Computed values

When La<sub>3</sub>AlTe<sub>6</sub> (Cmc2<sub>1</sub>) (temperature: 900, carriers: holes, doping: 19) is calculated with r2SCAN meta-GGA, the hole mobility μ<sub>h</sub> at 900 K along the second-highest-mobility axis (AMSET) is 1 cm²/Vs, the Fröhlich scattering fraction for holes in the impurity-free crystal at 900 K is 95 %, the hole POP scattering rate at 900 K (undoped crystal) is 453.4 per ps, the AMSET carrier mobility at a p-type doping level of 10¹⁹ cm⁻³ and T = 900 K is 1 cm²/Vs, the σ (p = 10¹⁹ cm⁻³, 900 K, AMSET) is 2 S/cm and the (S²σ)_max for hole doping along the highest-PF axis (AMSET, T = 900 K) is 3.0 μW/(cm K²).

When TlCu<sub>3</sub>S<sub>2</sub> (P-3m1) (temperature: 900, carriers: holes, doping: 19) is calculated with r2SCAN meta-GGA, the hole mobility μ<sub>h</sub> at 900 K along the second-highest-mobility axis (AMSET) is 3 cm²/Vs, the Fröhlich scattering fraction for holes in the impurity-free crystal at 900 K is 98 %, the hole POP scattering rate at 900 K (undoped crystal) is 635.6 per ps, the AMSET carrier mobility at a p-type doping level of 10¹⁹ cm⁻³ and T = 900 K is 2 cm²/Vs, the σ (p = 10¹⁹ cm⁻³, 900 K, AMSET) is 4 S/cm and the (S²σ)_max for hole doping along the highest-PF axis (AMSET, T = 900 K) is 13.6 μW/(cm K²).